LDA gives LiSeAsS (Pm, monoclinic) a heat of formation of -0.67 eV/atom. PBEsol predicts that MgGa2Se4 (P-42m) has a volume of 25.0 Å3/atom. r2SCAN gives Cs₂TeSeS₄ (P1, triclinic) an elastic Debye temperature θD of 127.5 K. MS-B86bl predicts that Ru₂Hf₂SiGe (P-6m2, hexagonal) (periodic 1/1 multilayer) has a heat of formation of -0.65 eV/atom.